Computed values

1. Sr5OS4 (I4): r2SCAN+rVV10 ⟨V_Bader⟩(Sr) 18.8 Å3, ⟨V_Bader⟩(O) 22.0 Å3, ⟨V_Bader⟩(S) 34.4 Å3
2. Sr3Ni2Ga3 (C2/m): r²SCAN ⟨V_Bader⟩(Sr) 20.9 Å3, ⟨V_Bader⟩(Ni) 19.5 Å3, ⟨V_Bader⟩(Ga) 31.0 Å3
3. Fe3Pt2 (Fdd2): r²SCAN ⟨V_Bader⟩(Fe) 10.6 Å3, ⟨V_Bader⟩(Pt) 18.6 Å3
4. La5AgBi3 (P6_3/mcm): r2SCAN+rVV10 ⟨V_Bader⟩(La) 26.3 Å3, ⟨V_Bader⟩(Ag) 27.9 Å3, ⟨V_Bader⟩(Bi) 41.5 Å3
5. C12H12CuN10O6 (P-1): r2SCAN+rVV10 ⟨V_Bader⟩(Cu) 9.9 Å3, ⟨V_Bader⟩(C) 9.7 Å3, ⟨V_Bader⟩(O) 15.0 Å3, ⟨V_Bader⟩(N) 11.2 Å3, ⟨V_Bader⟩(H) 5.7 Å3
6. La2NiZrS5 (Cmc2_1): r²SCAN ⟨V_Bader⟩(La) 20.1 Å3, ⟨V_Bader⟩(Ni) 12.5 Å3, ⟨V_Bader⟩(Zr) 13.1 Å3, ⟨V_Bader⟩(S) 24.3 Å3
7. Ce2HSe2F (P-6m2): r²SCAN ⟨V_Bader⟩(Ce) 19.4 Å3, ⟨V_Bader⟩(H) 8.6 Å3, ⟨V_Bader⟩(Se) 30.3 Å3, ⟨V_Bader⟩(F) 11.5 Å3
8. Sc3Bi2Sb (Immm): r2SCAN+rVV10 ⟨V_Bader⟩(Sc) 12.5 Å3, ⟨V_Bader⟩(Bi) 40.2 Å3, ⟨V_Bader⟩(Sb) 39.4 Å3
9. tin(II) metaphosphate (SnP2O6) (Pbca): r2SCAN+rVV10 ⟨V_Bader⟩(Sn) 25.9 Å3, ⟨V_Bader⟩(P) 2.9 Å3, ⟨V_Bader⟩(O) 16.8 Å3
10. Ge3Te2Se (P-3m1): r2SCAN+rVV10 ⟨V_Bader⟩(Ge) 19.2 Å3, ⟨V_Bader⟩(Te) 31.7 Å3, ⟨V_Bader⟩(Se) 26.5 Å3
11. ordered LaNiIn0.5Al0.5 (Cm): r²SCAN ⟨V_Bader⟩(La) 23.6 Å3, ⟨V_Bader⟩(Ni) 19.8 Å3, ⟨V_Bader⟩(In) 27.2 Å3, ⟨V_Bader⟩(Al) 17.3 Å3
12. BaPdNp2S4 (Cmcm): r²SCAN ⟨V_Bader⟩(Ba) 26.1 Å3, ⟨V_Bader⟩(Pd) 19.8 Å3, ⟨V_Bader⟩(Np) 20.9 Å3, ⟨V_Bader⟩(S) 27.0 Å3
13. CsZnNpTe3 (Cmcm): r2SCAN+rVV10 ⟨V_Bader⟩(Cs) 39.4 Å3, ⟨V_Bader⟩(Zn) 16.9 Å3, ⟨V_Bader⟩(Np) 23.4 Å3, ⟨V_Bader⟩(Te) 47.4 Å3
14. KAuZrTe3 (P21/m): r2SCAN+rVV10 ⟨V_Bader⟩(K) 21.4 Å3, ⟨V_Bader⟩(Au) 24.2 Å3, ⟨V_Bader⟩(Zr) 14.8 Å3, ⟨V_Bader⟩(Te) 40.1 Å3
15. K2Ge3As3 (Pnnm): r2SCAN+rVV10 ⟨V_Bader⟩(K) 22.6 Å3, ⟨V_Bader⟩(Ge) 23.4 Å3, ⟨V_Bader⟩(As) 33.6 Å3
16. Y2IrAl (P2_1/m): r²SCAN ⟨V_Bader⟩(Y) 17.3 Å3, ⟨V_Bader⟩(Ir) 36.0 Å3, ⟨V_Bader⟩(Al) 23.4 Å3